HfO2 in Pca21, F on O's site next to interstitial H, charge -1, spin 1/2, on the O site with 3 Hf at a mean 2.10 Å, about C1 symmetry, nucleus: Hf with 6 O at 2.10 to 2.41 Å, 1 F at 2.13 Å and 1 H at 2.19 Å, 3.52 Å from the atom with the most spin | DD-PBE0 on HSE06 geometries (remark: this charge is never the stable one; the electron may be partly the host's own) | N↑ − N↓ in the atom's Voronoi cell: 0.177 electrons